Computed values

Au3 Pd2 Sn8 (P2/m) by DFT (r2SCAN) -> resistivity–mean free path product along the worst axis 22.6 ×10⁻¹⁶ Ω m²
ordered Ba0.5Ca0.5Ga2 (Imm2) by DFT (r2SCAN) -> resistivity–mean free path product along the worst axis 58.6 ×10⁻¹⁶ Ω m²
Fe8 Mn4 Y1 (I4/mmm) by DFT (r2SCAN) -> resistivity–mean free path product along the worst axis 47.7 ×10⁻¹⁶ Ω m²
Mg1 Ru1 Sn1 (Imma) by DFT (r2SCAN) -> resistivity–mean free path product along the worst axis 19.8 ×10⁻¹⁶ Ω m²
As5 Ba8 Te1 (I-4) by r2SCAN+rVV10 -> resistivity–mean free path product along the worst axis 64.5 ×10⁻¹⁶ Ω m²
Ni4 Sc5 Zn1 (P4/mmm) by DFT (r2SCAN) -> resistivity–mean free path product along the worst axis 9.65 ×10⁻¹⁶ Ω m²
Fe3 Rh1 Sc2 (P63/mmc) by DFT (r2SCAN) -> resistivity–mean free path product along the worst axis 23.9 ×10⁻¹⁶ Ω m², current spin polarisation P 30 %
In1 Ni1 S2 (Cc) by DFT (r2SCAN) -> resistivity–mean free path product along the worst axis 210 ×10⁻¹⁶ Ω m², current spin polarisation P -64 %